First-principles data

* RhCo$_{2}$Ni$_{2}$Al$_{5}$ [P4/mmm, No. 123]: HSE06 magnetic moment 0.19 μB per atom
* RbGdO$_{2}$ [R$\bar{3}$m, No. 166]: HSE06 magnetic moment 1.75 μB per atom
* Fe$_{2}$Co$_{2}$Pd, slab model of the (101) surface, thickness ≈ 11 Å, indices referred to the ordered cell, Mn substituted for the outermost Co: r²SCAN magnetic moment 2.18 μB per atom
* IrCoGe$_{2}$ [Fm$\bar{3}$m, No. 225]: PBEsol magnetic moment 0.37 μB per atom
* (110) RhNiCu$_{4}$ surface [P4/mmm, No. 123], 3.6 Å thin film: PBEsol+SOC magnetic moment 0.14 μB per atom
* YErNi6Si4 [P6/mmm]: HSE06 (remark: not the ground state; doubtful: the cells may be in different spin or electronic states, so their differences needn't come from the stated change) magnetic moment 0.38 μB per atom
* VMoS$_{2}$Te$_{2}$ [Cm, No. 8]: HSE06+D3(BJ) magnetic moment 0.18 μB per atom
* V3RuTe6 [R-3]: AM05 (remark: not the ground state) magnetic moment 0.50 μB per atom
* (100) CdNiF$_{4}$ surface [Cmmm, No. 65], 10.4 Å thin film: PBEsol magnetic moment 0.33 μB per atom
* (110) TiMnPtAl surface [F$\bar{4}$3m, No. 216], 4.2 Å thin film: HSE06 (remark: doubtful) magnetic moment 0.69 μB per atom
* (110) ScHfIrCo surface [F$\bar{4}$3m, No. 216], 6.7 Å thin film: BEEF-vdW magnetic moment 0.02 μB per atom
* Sr2InReO6 [P21/c]: BLYP magnetic moment 0.20 μB per atom
* (11$\bar{2}$0) MnFe$_{3}$Ni surface [R3m, No. 160], 6.1 Å thin film: HSE12s (remark: doubtful: the run may have ended in a false, metastable or unconverged electronic or spin state) magnetic moment 2.71 μB per atom
* BaMn2Bi2 [I4/mmm], (100) surface, 6.8 Å film: r²SCAN (remark: not the ground state) magnetic moment 1.47 μB per atom
* (101) LaCoSb$_{2}$ surface [P4/nmm, No. 129], 11.9 Å thin film: WC magnetic moment 0.13 μB per atom
* FePt$_{2}$Pd$_{2}$Ni$_{3}$ [P2/m, No. 10]: r2SCAN+rVV10 magnetic moment 0.88 μB per atom